First-principles data

orthorhombic VAlF5 in #71, (001) face, thickness t = 7.6 Å / PBEsol / E_surf: 0.96 J/m^2
LiFeO3 in Pnna, (100) surface, 9.5 Å film / PET-OMat-S (machine-learned potential) (remark: not the ground state) / E_surf: 0.85 J/m^2
cubic Nb3Al2C in #213, (001) face, thickness t = 8.8 Å / LDA (remark: doubtful: it includes the strain energy of another functional's geometry) / E_surf: 2.94 J/m^2
hexagonal Zr4InSiC2 in #187, (11-20) face, thickness t = 8.3 Å / r²SCAN / E_surf: 1.97 J/m^2
orthorhombic TaMo3CN in #44, (100) face, thickness t = 6.4 Å / PBEsol / E_surf: 2.34 J/m^2
hexagonal Hf4AlC2Se in #187, (11-20) face, thickness t = 6.6 Å / HSE06 (remark: doubtful: it includes the strain energy of another functional's geometry) / E_surf: 2.30 J/m^2
ScAu2Si in Cmcm, (001) surface, 3.5 Å film / PBEsol / E_surf: 1.80 J/m^2
monoclinic CaIn3Bi2 in #15, (001) face, thickness t = 4.5 Å / HSE06 (remark: doubtful: it includes the strain energy of another functional's geometry) / E_surf: 0.45 J/m^2